* a-HfO$_{2}$ slab with 6.7 surface OH per nm², reaction O-[C3H9Si]* + LaCp3 → O-La(C5H5)2* + [C3H9Si]C5H5 (LaCp3 = tris(cyclopentadienyl)lanthanum) at a full inhibitor layer of (dimethylamino)trimethylsilane (bound by SiMe3(NMe2) + H* → SiC3H9* + C2H7N; 2.5 per nm²), less one molecule per cell,, 1.19 nm² surface unit cell, gas-phase pressure of 10 Pa: transition-state theory on optB88-vdW//r²SCAN+rVV10 (remark: not checked against measurements; a spectator ligand has slipped on or left its metal; one patch of a glass that a learned potential made; with estimated vibrations) log10(r$_{net}$ / s⁻¹) per site at 150 °C, competing reactions neglected -16.5, log10(r$_{net}$ / s⁻¹) per site at 250 °C, competing reactions neglected -11.8, log10(r$_{net}$ / s⁻¹) per site at 350 °C, competing reactions neglected -10.2